Computed values

m-ZrO$_2$, germanium–carbon complex (Ge$_{Zr}$–C$_{O}$) by hybrid DFT (HSE06) (remark: some electrons of C_O–Ge_Zr(-4) may be the host's own) -> total magnetisation (charge state -4) 0 Bohr magnetons
mercury cadmium zinc selenide (Hg$_2$Cd$_2$ZnSe$_5$) (I$\bar{4}$m2, tetragonal), (100) face, Hg$_2$Cd$_2$ZnSe$_5$ termination above Hg$_2$Cd$_2$ZnSe$_5$, from the bulk band edges by r²SCAN+rVV10 -> ionisation energy 5.67 eV